First-principles data

Compound & Space group & Case & Method & Remark & Result \\
\hline
amorphous InGaZnO4 of low density (4.75 g/cm³) & - & In atom (bonded to 5 O; 3.93 Å from the defect) at an O vacancy holding two H (charge 0; as two H on metals; the missing O was bonded to 2 In, 1 Ga and 1 Zn; nearest metals Zn at 2.0 Å, Ga at 2.4 Å, In at 2.5 Å, In at 2.5 Å and Ga at 3.3 Å) & HSE06 on r2SCAN geometries & such values missed their lab check, which had only other elements; a learned potential made the glass; the sign means little, as η is near 1 & C_Q(¹¹⁵In) 269 MHz \\
LaCo2B2 & I4/mmm & r2SCAN structure & LAK & - & average carrier speed at the Fermi level 4.42 ×10⁵ m/s \\
SiH2Cl2 + HCOOH → SiH2ClOCHO + HCl (gas-phase protonolysis) & - & - & ωB97X-D3(BJ) & - & reaction entropy ΔSr (298 K, 1 bar) -17.5 J/(mol K); ZPE contribution to the enthalpy of reaction -10.6 kJ mol⁻¹ \\
monoclinic HfO2 & - & O vacancy defect paired with Nb incorporated on the Hf sublattice, on the O site with 4 Hf neighbours at a mean 2.20 Å, net spin 1 μB at charge -2 and 2 μB at charge -3, in a metastable form at charge -3 & DD-r2SCAN + one-dimensional multiphonon theory with HSE06 coupling & such values missed their lab check badly, and real capture can be far faster & electron capture cross-section σn at 300 K via direct multiphonon emission, defect charge q = -2 before capture 1e-18 cm² \\